| Formula | Symmetry | System | Functional | Remark | Result |
|---|---|---|---|---|---|
| (10-10) hexagonal MoRuP surface | #189 | t_film = 10.5 Å | PBE | - | ⟨dNN⟩ 2.354 Å; height difference between the highest and lowest nuclei in the film 8.998 Å; minimum atomic pair distance r_min 2.246 Å |
| MnO | - | (110)-oriented slab, t ≈ 9 Å, outermost Mn atoms replaced with Cd | PBE | - | ⟨dNN⟩ 2.096 Å; distance between the outermost atomic planes 9.441 Å; distance from a substituted site to the nearest host atom in the film 2.514 Å |
| (11-20) rhombohedral InScZnO4 surface | #160 | t_film = 8.5 Å | PBEsol | - | ⟨dNN⟩ 1.991 Å; height difference between the highest and lowest nuclei in the film 6.986 Å; minimum atomic pair distance r_min 1.883 Å |
| (11-20) rhombohedral AgCrS2 surface | #160 | t_film = 5.2 Å | PBEsol | - | ⟨dNN⟩ 2.315 Å; height difference between the highest and lowest nuclei in the film 3.738 Å; minimum atomic pair distance r_min 2.274 Å |
| (11-20) rhombohedral PbCdSSe surface | #160 | t_film = 4.1 Å | PBEsol | - | ⟨dNN⟩ 2.568 Å; height difference between the highest and lowest nuclei in the film 2.268 Å; minimum atomic pair distance r_min 2.504 Å |
| SrMg2CO | - | (11-20)-oriented slab, ca. 8 Å thick, in the ordered crystal's own setting, outermost Sr sites occupied by Pb | PBEsol | - | ⟨dNN⟩ 2.114 Å; distance between the outermost atomic planes 5.802 Å; distance from a substituted site to the nearest host atom in the film 2.201 Å |
| (11-20) hexagonal YSi2 surface | #191 | t_film = 8.1 Å | PBEsol | - | ⟨dNN⟩ 2.556 Å; height difference between the highest and lowest nuclei in the film 6.255 Å; minimum atomic pair distance r_min 2.333 Å |
| InGaAsSb | Pmm2 | (010) surface, 11.0 Å film | PBE | - | ⟨dNN⟩ 2.635 Å; height difference between the highest and lowest nuclei in the film 9.746 Å; minimum atomic pair distance r_min 2.507 Å |
| (10-10) hexagonal AlInO3 surface | #194 | t_film = 5.6 Å | PBEsol | - | ⟨dNN⟩ 1.894 Å; height difference between the highest and lowest nuclei in the film 4.648 Å; minimum atomic pair distance r_min 1.744 Å |
| (100) tetragonal Y3Al2 surface | #136 | t_film = 12.4 Å | PBE | - | ⟨dNN⟩ 2.989 Å; height difference between the highest and lowest nuclei in the film 11.50 Å; minimum atomic pair distance r_min 2.752 Å |
| monoclinic SnGeSb4Te8 | #8 | 2D form, 1-layer slab | PBE+D3(BJ) | - | ⟨dNN⟩ 2.964 Å; distance between the outermost atomic planes 11.22 Å; cell length a 4.233 Å; b 7.339 Å |
| tetragonal FeS | #129 | 2D form, N = 2 layers | rev-vdW-DF2 | doubtful | ⟨dNN⟩ 2.165 Å; distance between the outermost atomic planes 7.475 Å; average interlayer distance d 5.013 Å |
| (010) monoclinic Cd2Hg3ZnTe6 surface | #8 | t_film = 13.5 Å | LDA | - | ⟨dNN⟩ 2.691 Å; height difference between the highest and lowest nuclei in the film 11.82 Å; minimum atomic pair distance r_min 2.580 Å |
| (010) orthorhombic Al2InGaTe3Se surface | #71 | t_film = 11.7 Å | r2SCAN | - | ⟨dNN⟩ 2.800 Å; height difference between the highest and lowest nuclei in the film 9.647 Å; minimum atomic pair distance r_min 2.617 Å |
| r-BN | R3m | sheet, 2 layers | rev-vdW-DF2 | - | ⟨dNN⟩ 1.451 Å; distance between the outermost atomic planes 3.286 Å; average interlayer distance d 3.285 Å |
| Ga2PAs | Pmc21 | (110) surface, 3.4 Å film | PBE | - | ⟨dNN⟩ 2.353 Å; height difference between the highest and lowest nuclei in the film 1.970 Å; minimum atomic pair distance r_min 2.322 Å |